Calculated properties

Task: estimate the scalar-relativistic MP2 result for an isolated pair of neutral Ne and Hg atoms (lowest electronic state found, relative to the separate atoms) (remark: not checked against measurements).
Answer: interaction energy (1.2 Å apart) 44.35 eV, interaction energy (1.3 Å apart) 29.00 eV, interaction energy (1.4 Å apart) 19.13 eV, interaction energy (1.5 Å apart) 12.76 eV, interaction energy (1.6 Å apart) 8.608 eV and interaction energy (1.8 Å apart) 4.053 eV